{"compound": "V3Ta4", "space_group": "P6/mmm, hexagonal", "method": "r²SCAN", "calculated bandgap energy [eV]": 0.00}
{"compound": "C2H6O6", "space_group": "P21/c, monoclinic", "system": "at 3 GPa", "method": "HSE06+D3", "lowest optical phonon frequency at Γ (imaginary shown as negative) [1/cm]": 69.89}
{"compound": "AgLa2Si", "space_group": "Fm-3m, cubic", "method": "SG4", "lowest optical phonon frequency at Γ (imaginary shown as negative) [1/cm]": 76.03}
{"compound": "Ta2WVS8", "space_group": "P3m1", "method": "OFR2", "highest spin magnetic moment among all atomic sites [μ_B]": 0.946}
{"compound": "PtSrTeO6", "space_group": "P312, trigonal", "method": "SevenNet-l3i5 (machine-learned potential)", "modulus of rigidity (Hill average) [GPa]": 38.28, "polycrystalline Young's modulus (Hill) [GPa]": 101.2, "c11 [GPa]": 180.5, "c12 [GPa]": 102.6, "c13 [GPa]": 56.55, "c33 [GPa]": 108.1}
{"compound": "VNb4C4", "space_group": "I4/m, tetragonal", "method": "GGA-PBEsol", "volume [Å³/atom]": 11.6}
{"compound": "TiTaO4", "space_group": "I-4m2", "method": "CHGNet 0.3.0 (machine-learned potential)", "lowest optical phonon frequency at Γ (imaginary shown as negative) [1/cm]": 33.67}
{"compound": "HgN6", "space_group": "P21/c, monoclinic", "system": "+1.5% biaxial strain in the (100) plane", "method": "TPSSh", "calculated bandgap energy [eV]": 3.29}
{"compound": "Pu4As3P", "space_group": "Pm-3m, cubic", "method": "rev-vdW-DF2", "magnetization M [μB/atom]": 2.49}
{"compound": "full-Heusler SnMnNi2", "method": "GGA-PBEsol", "density of states within about 0.2 eV of the Fermi energy [states/eV per atom]": 0.643, "mean carrier speed at the Fermi energy [10⁵ m/s]": 4.452, "spin polarization near the Fermi level [%]": -27.70, "highest spin magnetic moment among all atomic sites [μ_B]": 3.438}
{"compound": "AlIr2Ti", "space_group": "Fm-3m, cubic", "method": "HSE", "density of states within about 0.2 eV of the Fermi energy [states/eV per atom]": 0.837, "mean carrier speed at the Fermi energy [10⁵ m/s]": 2.757}
{"compound": "MoVTe4", "space_group": "P-3m1", "method": "SCAN+rVV10", "highest spin magnetic moment among all atomic sites [μ_B]": 1.297}
{"compound": "TiAu2F6", "space_group": "P-31m, trigonal", "method": "DD-PBE0", "calculated lowest direct bandgap [eV]": 2.565}
{"compound": "InAu2Ti3", "space_group": "P4/mmm, tetragonal", "method": "DFT-LDA", "calculated bandgap energy [eV]": 0.00}
{"compound": "Ru2V2Ti2TaZr", "space_group": "P-4m2, tetragonal", "method": "r²SCAN+D3(BJ)", "density of states within about 0.4 eV of the Fermi energy [states/eV per atom]": 0.741, "highest spin magnetic moment among all atomic sites [μ_B]": 1.967}
{"compound": "Pt8Fe", "space_group": "I4/mmm, tetragonal", "method": "vdW-DF-C09", "remark": "doubtful: it includes the strain energy of another functional's geometry", "enthalpy of formation [eV/atom]": -0.11}